Within rev-vdW-DF2, the transition-state structure for N diffusing into NiAl(110) (Al/Ni termination) (Γ_N = 10.0 nm⁻² (7 atoms per cell), only the most weakly bound adatom displaced, between the most stable site 0–2.15 Å deep and the most stable site 2.15–4.3 Å deep) (remark: the layer reconstructs the surface, and other reconstructions may be lower) is found to have a height of the nitrogen atom over the uppermost atoms of the pristine surface of -1.93 Å, a minimum N–Ni interatomic distance of 1.85 Å, a minimum N–Al interatomic distance of 1.91 Å, a distance between N and its nearest N neighbour in the adsorbed layer of 3.28 Å and a Bader charge of the nitrogen atom of -1.96 e.
Within rev-vdW-DF2, nitrogen interstitial in the subsurface region of tetragonal WSi₂(112) (Si-terminated) (weakest-bound of 8 N_ads per cell (9.7 nm⁻²) taken to its lowest-energy N_sub site ≤ 2.15 Å deep, the rest remaining N_ads) (remark: the layer reconstructs the surface, and other reconstructions may be lower) is found to have a height of the nitrogen atom over the uppermost atoms of the pristine surface of -1.11 Å, a minimum N–Si interatomic distance of 1.80 Å, a minimum N–W interatomic distance of 2.16 Å, a distance between N and its nearest N neighbour in the adsorbed layer of 2.49 Å and a Bader charge of the nitrogen atom of -1.88 e.
surface-bound atomic nitrogen on tungsten (110) (N coverage 10.5 atoms/nm² (6 per cell), most weakly bound adatom at its most stable site, the rest staying adsorbed) was studied in rev-vdW-DF2, where its height of the nitrogen atom over the uppermost atoms of the pristine surface equals 1.26 Å, its minimum N–W interatomic distance equals 1.93 Å, its distance between N and its nearest N neighbour in the adsorbed layer equals 2.76 Å and its Bader charge of the nitrogen atom equals -1.14 e.
Within rev-vdW-DF2, subsurface interstitial N under the stepped Ru(10-15) surface (1.0 N atoms/nm², most stable site up to 2.15 Å deep) is found to have a height of the nitrogen atom over the uppermost atoms of the pristine surface of -0.79 Å, a minimum N–Ru interatomic distance of 1.83 Å and a Bader charge of the nitrogen atom of -0.88 e.